Relaxed structures from a DFT study of Li on Zn's site at the perfect screw dislocation in ZnS (F-43m)

They can include metastable forms and reference structures, such as a clean host or a free molecule. Learned potentials proposed many of the starting structures, and made any amorphous part.

The defect in the dipole's cell (LiS288Zn287, charge -1), relaxed in r2SCAN:
576
Lattice="20.1315 -18.6379 1.9058 19.5898 18.6379 -1.9058 0 0 15.2456" pbc="T T T"
Zn 27.184 9.739 -0.753
Zn 24.972 6.642 -0.663
Zn 13.947 9.661 -0.682
S 24.976 8.978 -0.612
S 13.949 11.985 -0.633
S 22.774 5.849 -0.542
Zn 18.362 6.573 -0.526
S 18.362 8.907 -0.538
Zn 20.558 9.703 -0.514
S 20.549 12.036 -0.399
Zn 16.135 12.774 -0.438
Zn 22.742 12.833 -0.436
S 16.103 15.096 -0.193
S 22.698 15.164 -0.209
Zn 18.278 15.904 -0.137
S 1.882 -0.382 0.16
Zn 4.06 0.427 0.214
Zn 37.175 0.352 0.241
Zn 25.159 -2.647 0.283
S 34.996 -0.456 0.325
Zn 11.924 -2.745 0.4
S 8.471 -0.351 0.409
S 4.031 2.75 0.442
S 29.674 -3.443 0.556
Zn 32.715 3.443 0.634
Zn 6.221 3.538 0.618
Zn 30.499 0.333 0.726
S 6.225 5.865 0.667
Zn 29.659 -5.761 0.792
S 30.525 2.679 0.835
S 32.716 5.786 0.78
Zn 8.433 6.614 0.888
Zn 28.29 6.607 1.019
Zn 10.634 9.718 0.954
Zn 9.796 -5.766 1.124
S 10.656 2.68 1.069
S 12.851 5.781 1.126
S 28.29 8.952 1.124
Zn 10.637 0.352 1.161
S 26.077 5.885 1.222
S 15.056 8.884 1.237
S 7.592 -6.557 1.303
Zn 12.867 3.445 1.273
Zn 26.09 3.546 1.3
Zn 15.056 6.553 1.284
Zn 23.868 9.734 1.315
S 9.81 -3.431 1.359
S 28.391 -0.317 1.44
S 17.285 2.682 1.449
S 19.472 5.813 1.385
Zn 21.672 6.607 1.37
S 21.669 8.944 1.384
Zn 17.252 9.672 1.366
S 23.861 12.071 1.447
Zn 31.775 -2.723 1.515
S 23.889 2.746 1.46
Zn 19.483 3.478 1.497
S 17.247 12.002 1.463
Zn 19.435 12.801 1.52
Zn 5.293 -2.665 1.631
S 15.129 -0.458 1.572
S 21.737 -0.38 1.743
Zn 17.318 0.351 1.662
Zn 23.948 0.411 1.748
S 19.394 15.129 1.746
Zn 21.576 15.936 1.727
S 19.665 -3.509 2.063
Zn 15.26 -2.764 2.076
Zn 21.856 -2.694 2.092
S 5.169 -0.358 2.102
S 38.306 -0.416 2.116
Zn 0.766 0.391 2.089
S 26.283 -3.436 2.232
Zn 28.426 -2.532 2.247
Zn 19.747 -15.155 2.317
S 17.52 -6.636 2.347
Zn 19.712 -5.833 2.29
S 13.086 -3.558 2.312
Zn 33.835 0.305 2.285
Zn 7.34 0.449 2.317
S 17.558 -15.954 2.363
S 19.745 -12.824 2.426
Zn 21.939 -12.025 2.44
S 21.944 -9.694 2.425
Zn 17.525 -8.966 2.446
S 24.139 -6.566 2.363
Zn 15.325 -12.085 2.529
Zn 24.142 -8.894 2.494
Zn 26.343 -5.764 2.478
S 31.678 -0.523 2.496
S 33.831 2.651 2.505
S 7.335 2.767 2.536
S 15.329 -9.751 2.576
Zn 13.108 -5.874 2.552
S 28.561 -9.692 2.685
S 30.768 -6.594 2.739
Zn 31.604 6.58 2.713
Zn 29.354 3.471 2.781
S 9.541 5.815 2.824
Zn 10.903 -8.922 2.861
Zn 9.539 3.481 2.929
S 29.409 5.825 2.888
S 11.74 8.912 2.891
S 10.904 -6.583 2.984
Zn 11.747 6.58 3.005
S 27.189 2.786 3.145
Zn 13.947 9.66 3.129
Zn 27.185 9.738 3.058
Zn 32.965 -5.868 3.167
Zn 6.473 -5.788 3.241
S 11.807 -0.521 3.217
S 13.97 2.651 3.211
S 16.163 5.78 3.206
Zn 24.981 6.632 3.153
S 24.978 8.972 3.204
S 13.948 11.985 3.179
Zn 16.17 3.445 3.333
S 22.779 5.848 3.271
Zn 18.363 6.573 3.284
S 18.362 8.907 3.273
Zn 20.558 9.702 3.297
S 32.951 -3.561 3.406
Zn 8.593 -2.622 3.419
Zn 13.985 0.309 3.429
Li 27.221 0.437 3.4
S 20.592 2.717 3.414
Zn 22.795 3.509 3.364
S 20.55 12.036 3.413
Zn 16.135 12.773 3.373
Zn 22.743 12.832 3.375
S 6.423 -3.449 3.489
Zn 35.113 -2.762 3.639
S 18.438 -0.417 3.598
S 25.013 -0.359 3.647
Zn 20.633 0.386 3.629
S 16.103 15.095 3.62
S 22.698 15.163 3.603
Zn 18.278 15.903 3.674
Zn 18.554 -2.735 3.946
S 16.372 -3.544 4.001
S 22.964 -3.486 4.021
S 1.882 -0.383 3.972
Zn 4.061 0.426 4.025
Zn 25.148 -2.618 4.087
S 35 -0.457 4.138
Zn 37.177 0.352 4.053
S 20.864 -15.919 4.21
S 20.819 -6.607 4.208
Zn 16.411 -5.867 4.249
Zn 23.015 -5.802 4.246
Zn 11.924 -2.745 4.211
S 8.471 -0.351 4.22
Zn 16.431 -15.195 4.291
Zn 23.052 -15.119 4.258
S 23.05 -12.789 4.348
Zn 18.629 -12.065 4.339
S 18.634 -9.733 4.349
Zn 20.829 -8.935 4.323
S 4.032 2.75 4.254
S 16.435 -12.858 4.418
S 25.252 -9.67 4.416
S 14.22 -6.651 4.447
S 27.456 -6.559 4.414
S 29.677 -3.442 4.359
Zn 32.706 3.431 4.441
Zn 6.221 3.538 4.43
Zn 25.247 -11.999 4.465
Zn 14.219 -8.979 4.496
S 6.225 5.865 4.479
Zn 27.457 -8.889 4.562
Zn 29.66 -5.753 4.596
Zn 30.408 0.344 4.602
S 30.502 2.676 4.641
S 32.71 5.777 4.59
S 12.014 -9.718 4.735
Zn 8.433 6.615 4.7
Zn 28.288 6.603 4.818
Zn 10.633 9.721 4.766
Zn 9.796 -5.766 4.936
S 10.656 2.68 4.88
S 12.851 5.781 4.938
S 28.289 8.948 4.937
Zn 10.637 0.353 4.973
Zn 26.103 3.518 5.04
S 26.08 5.869 5.047
S 15.056 8.884 5.049
S 7.593 -6.558 5.115
Zn 12.867 3.445 5.084
Zn 15.056 6.553 5.095
Zn 23.868 9.733 5.125
S 9.81 -3.431 5.171
S 19.472 5.813 5.196
Zn 21.672 6.606 5.178
S 21.669 8.943 5.196
Zn 17.252 9.672 5.176
Zn 31.761 -2.744 5.312
S 17.285 2.682 5.26
S 23.893 2.753 5.275
Zn 19.483 3.479 5.305
S 17.247 12.001 5.275
S 23.861 12.07 5.259
Zn 19.435 12.801 5.331
Zn 5.293 -2.666 5.443
S 15.128 -0.459 5.384
S 28.32 -0.423 5.363
Zn 17.317 0.351 5.473
Zn 23.916 0.413 5.485
Zn 21.577 15.935 5.538
S 21.72 -0.384 5.567
S 19.395 15.128 5.558
S 19.661 -3.512 5.875
Zn 15.259 -2.764 5.888
Zn 21.851 -2.699 5.89
S 5.17 -0.359 5.913
S 38.307 -0.417 5.928
Zn 0.766 0.391 5.901
S 26.288 -3.457 6.038
Zn 19.747 -15.156 6.129
Zn 19.709 -5.836 6.1
S 13.086 -3.559 6.123
Zn 28.473 -2.616 6.124
Zn 33.842 0.309 6.089
Zn 7.34 0.449 6.129
S 17.558 -15.955 6.174
S 19.744 -12.825 6.238
S 21.941 -9.697 6.237
S 17.518 -6.639 6.159
S 24.132 -6.574 6.174
Zn 15.319 -12.091 6.34
Zn 21.938 -12.027 6.252
Zn 17.523 -8.969 6.257
Zn 24.139 -8.9 6.305
Zn 26.334 -5.775 6.284
S 31.68 -0.519 6.301
S 33.829 2.653 6.314
S 7.336 2.767 6.347
S 15.327 -9.756 6.388
Zn 13.107 -5.875 6.364
S 28.561 -9.691 6.496
Zn 31.599 6.571 6.521
S 30.765 -6.589 6.552
Zn 29.384 3.469 6.587
S 9.541 5.816 6.636
Zn 10.901 -8.924 6.67
Zn 9.54 3.482 6.74
S 29.396 5.813 6.699
S 11.74 8.914 6.703
S 10.904 -6.585 6.796
Zn 11.747 6.581 6.816
Zn 13.946 9.661 6.94
Zn 27.184 9.737 6.868
Zn 32.964 -5.867 6.978
S 11.806 -0.521 7.029
S 13.97 2.651 7.022
S 27.184 2.761 6.975
S 16.163 5.78 7.017
Zn 24.977 6.633 6.959
S 24.977 8.972 7.016
S 13.947 11.986 6.99
Zn 6.473 -5.789 7.052
Zn 16.169 3.445 7.144
S 22.775 5.851 7.085
Zn 18.362 6.573 7.094
S 18.362 8.907 7.085
Zn 20.558 9.703 7.108
S 32.946 -3.556 7.214
Zn 8.593 -2.623 7.231
Zn 13.985 0.309 7.24
Zn 27.203 0.433 7.19
S 20.589 2.72 7.226
Zn 22.788 3.515 7.167
S 20.549 12.036 7.224
Zn 16.135 12.773 7.184
Zn 22.742 12.832 7.186
S 6.423 -3.449 7.3
Zn 35.112 -2.761 7.448
S 18.433 -0.418 7.413
S 25.019 -0.356 7.435
Zn 20.621 0.391 7.444
S 16.101 15.096 7.429
S 22.698 15.163 7.414
Zn 18.278 15.903 7.485
S 16.37 -3.545 7.813
S 22.969 -3.475 7.83
Zn 18.553 -2.736 7.757
S 1.883 -0.383 7.784
Zn 4.061 0.426 7.837
Zn 25.162 -2.657 7.884
S 34.996 -0.456 7.948
Zn 37.176 0.352 7.864
S 20.864 -15.92 8.022
S 20.822 -6.603 8.02
Zn 11.923 -2.746 8.023
S 8.47 -0.351 8.032
Zn 16.432 -15.194 8.101
Zn 23.052 -15.119 8.069
Zn 18.629 -12.064 8.15
Zn 20.83 -8.932 8.135
Zn 16.409 -5.869 8.06
Zn 23.018 -5.799 8.055
S 4.032 2.75 8.066
S 16.434 -12.858 8.229
S 23.05 -12.79 8.16
S 18.634 -9.732 8.161
S 25.251 -9.67 8.228
S 27.453 -6.561 8.226
S 29.676 -3.444 8.192
Zn 6.221 3.539 8.242
Zn 25.247 -11.999 8.277
Zn 14.215 -8.984 8.306
S 14.218 -6.654 8.258
Zn 30.485 0.338 8.347
Zn 32.714 3.437 8.251
S 6.225 5.865 8.291
Zn 27.457 -8.892 8.375
Zn 29.658 -5.767 8.414
S 32.708 5.78 8.401
S 12.009 -9.726 8.546
S 30.509 2.674 8.451
Zn 8.434 6.615 8.512
Zn 28.29 6.604 8.633
Zn 10.634 9.719 8.579
Zn 9.795 -5.767 8.747
S 10.656 2.68 8.691
S 12.851 5.781 8.749
S 28.288 8.946 8.747
Zn 10.637 0.352 8.784
S 7.592 -6.559 8.926
Zn 12.866 3.445 8.896
Zn 26.082 3.529 8.889
S 26.081 5.865 8.854
Zn 15.056 6.554 8.906
S 15.055 8.885 8.859
Zn 23.866 9.735 8.936
S 9.809 -3.432 8.983
S 19.469 5.815 9.008
Zn 21.668 6.609 8.99
S 21.668 8.945 9.007
Zn 17.252 9.672 8.988
Zn 31.78 -2.743 9.129
S 28.326 -0.349 9.132
S 17.283 2.682 9.072
S 23.886 2.752 9.085
Zn 19.48 3.482 9.117
S 17.246 12.002 9.086
S 23.861 12.071 9.07
Zn 19.435 12.802 9.142
S 15.127 -0.459 9.197
Zn 5.293 -2.666 9.255
Zn 17.314 0.352 9.287
Zn 23.922 0.425 9.316
Zn 21.576 15.936 9.349
S 21.735 -0.382 9.372
S 19.394 15.129 9.369
S 19.665 -3.51 9.686
Zn 15.259 -2.765 9.7
Zn 21.854 -2.699 9.705
S 5.17 -0.359 9.725
S 38.307 -0.416 9.738
Zn 0.767 0.392 9.711
Zn 19.746 -15.156 9.94
Zn 19.711 -5.835 9.912
S 13.085 -3.56 9.935
S 26.282 -3.447 9.854
Zn 28.451 -2.607 9.926
Zn 33.839 0.308 9.901
Zn 7.34 0.449 9.941
S 17.557 -15.955 9.985
S 19.744 -12.824 10.049
S 21.942 -9.694 10.048
S 17.519 -6.638 9.97
S 24.134 -6.567 9.985
Zn 21.938 -12.025 10.063
Zn 17.523 -8.968 10.069
Zn 24.14 -8.897 10.116
Zn 26.338 -5.777 10.098
S 31.669 -0.52 10.107
S 33.829 2.652 10.125
Zn 15.32 -12.089 10.151
S 15.326 -9.755 10.199
Zn 13.107 -5.876 10.175
S 7.336 2.767 10.159
S 28.561 -9.691 10.309
Zn 31.602 6.574 10.335
S 30.766 -6.59 10.367
Zn 29.393 3.472 10.403
S 9.541 5.815 10.448
Zn 10.902 -8.926 10.481
S 29.398 5.814 10.512
S 11.741 8.912 10.515
S 10.903 -6.587 10.607
Zn 9.54 3.481 10.552
Zn 11.747 6.58 10.627
Zn 27.184 9.736 10.68
Zn 32.967 -5.87 10.791
S 11.806 -0.522 10.84
S 13.969 2.651 10.834
S 27.188 2.772 10.793
S 16.162 5.78 10.828
Zn 24.975 6.633 10.772
S 24.977 8.97 10.825
Zn 13.947 9.661 10.753
S 13.948 11.986 10.803
Zn 6.473 -5.789 10.863
S 22.775 5.851 10.894
Zn 18.36 6.575 10.907
S 18.361 8.908 10.896
Zn 20.556 9.704 10.92
S 32.948 -3.558 11.029
Zn 8.593 -2.623 11.042
Zn 27.197 0.451 11.022
S 20.588 2.719 11.036
Zn 16.168 3.446 10.956
Zn 22.783 3.516 10.987
S 20.549 12.037 11.035
Zn 16.135 12.774 10.996
Zn 22.741 12.834 10.997
S 6.423 -3.45 11.112
Zn 13.983 0.309 11.053
S 18.439 -0.417 11.222
S 25.022 -0.353 11.246
S 16.101 15.096 11.243
S 22.698 15.165 11.225
Zn 35.116 -2.762 11.261
Zn 20.629 0.391 11.255
Zn 18.277 15.904 11.297
S 16.372 -3.544 11.624
S 22.97 -3.472 11.644
Zn 18.554 -2.735 11.57
S 1.882 -0.382 11.595
Zn 4.06 0.427 11.648
Zn 25.161 -2.656 11.713
Zn 37.178 0.353 11.673
S 20.864 -15.919 11.832
S 20.823 -6.601 11.831
Zn 11.923 -2.746 11.834
S 34.998 -0.456 11.755
S 8.47 -0.351 11.844
Zn 16.432 -15.194 11.912
Zn 23.052 -15.118 11.88
Zn 20.83 -8.931 11.946
Zn 16.41 -5.868 11.872
Zn 23.019 -5.798 11.869
S 4.032 2.751 11.877
S 16.434 -12.858 12.04
S 23.051 -12.788 11.971
Zn 18.629 -12.064 11.961
S 18.635 -9.731 11.972
S 25.252 -9.667 12.039
S 27.454 -6.556 12.039
S 29.671 -3.43 11.994
Zn 25.248 -11.997 12.088
Zn 14.216 -8.982 12.118
S 14.219 -6.653 12.069
Zn 32.719 3.44 12.066
Zn 6.221 3.539 12.053
S 6.225 5.866 12.102
Zn 27.458 -8.889 12.187
Zn 29.658 -5.755 12.225
Zn 30.485 0.351 12.171
S 32.711 5.783 12.214
S 30.514 2.682 12.266
Zn 8.434 6.615 12.323
S 12.01 -9.724 12.357
Zn 10.634 9.72 12.389
S 10.656 2.679 12.503
Zn 28.291 6.605 12.45
Zn 9.795 -5.768 12.558
Zn 10.637 0.352 12.596
S 12.852 5.78 12.56
S 28.289 8.947 12.559
S 7.592 -6.56 12.737
Zn 12.866 3.445 12.708
Zn 26.082 3.536 12.717
S 26.08 5.87 12.664
Zn 15.056 6.554 12.719
S 15.056 8.884 12.671
Zn 23.865 9.737 12.746
S 9.809 -3.433 12.794
S 19.469 5.814 12.819
Zn 21.667 6.609 12.804
S 21.667 8.945 12.818
Zn 17.252 9.672 12.8
Zn 31.783 -2.739 12.942
S 28.329 -0.344 12.917
S 17.283 2.682 12.883
S 23.886 2.754 12.896
Zn 19.479 3.481 12.93
S 17.247 12.002 12.898
S 23.86 12.072 12.88
S 15.128 -0.459 13.007
Zn 19.435 12.802 12.954
Zn 5.293 -2.665 13.065
Zn 17.317 0.351 13.097
Zn 23.927 0.428 13.144
S 21.739 -0.38 13.182
S 19.394 15.129 13.18
Zn 21.576 15.936 13.161
S 19.666 -3.508 13.497
Zn 15.259 -2.764 13.511
Zn 21.854 -2.697 13.522
S 5.169 -0.358 13.536
S 38.305 -0.416 13.55
Zn 0.765 0.391 13.523
Zn 19.712 -5.834 13.725
S 13.086 -3.559 13.746
S 26.288 -3.439 13.669
Zn 33.85 0.311 13.711
S 17.558 -15.954 13.795
Zn 19.747 -15.155 13.751
S 17.52 -6.636 13.782
S 24.136 -6.564 13.797
Zn 28.464 -2.603 13.753
Zn 7.339 0.449 13.752
S 19.745 -12.823 13.86
Zn 21.939 -12.024 13.874
S 21.943 -9.693 13.859
Zn 17.524 -8.967 13.88
Zn 24.141 -8.894 13.928
Zn 26.34 -5.771 13.913
S 31.684 -0.521 13.908
S 33.834 2.654 13.938
Zn 15.322 -12.087 13.963
S 15.328 -9.753 14.011
Zn 13.107 -5.875 13.987
S 7.335 2.767 13.97
S 28.561 -9.69 14.12
S 30.765 -6.589 14.174
Zn 29.394 3.47 14.231
Zn 31.601 6.575 14.15
Zn 10.902 -8.924 14.294
S 9.541 5.815 14.258
S 29.4 5.816 14.326
S 11.741 8.912 14.324
S 10.904 -6.586 14.418
Zn 9.539 3.481 14.363
Zn 11.747 6.58 14.438
Zn 32.965 -5.867 14.604
S 13.97 2.651 14.645
S 27.189 2.775 14.604
S 16.163 5.78 14.64
Zn 6.473 -5.788 14.675
S 11.807 -0.521 14.652
S 32.945 -3.557 14.845
S 20.588 2.719 14.846
Zn 16.169 3.445 14.768
Zn 22.787 3.512 14.808
S 6.423 -3.449 14.923
Zn 8.593 -2.622 14.854
Zn 13.985 0.309 14.864
Zn 27.214 0.45 14.854
S 18.439 -0.417 15.031
Zn 35.112 -2.761 15.074
S 25.029 -0.347 15.062
Zn 20.63 0.389 15.069
S 16.372 -3.544 15.435
Zn 18.555 -2.734 15.382
S 22.97 -3.47 15.456
S 20.863 -15.919 15.644
S 20.825 -6.6 15.643
Zn 16.435 -15.192 15.724
Zn 23.052 -15.118 15.692
Zn 16.411 -5.867 15.684
Zn 23.021 -5.795 15.683
S 23.05 -12.789 15.782
Zn 18.631 -12.063 15.773
S 18.636 -9.73 15.783
Zn 20.832 -8.93 15.758
S 16.437 -12.856 15.851
Zn 25.247 -11.998 15.899
S 25.252 -9.668 15.85
Zn 14.217 -8.981 15.93
S 14.219 -6.652 15.881
S 27.454 -6.558 15.85
Zn 27.457 -8.889 15.998
S 12.01 -9.722 16.169
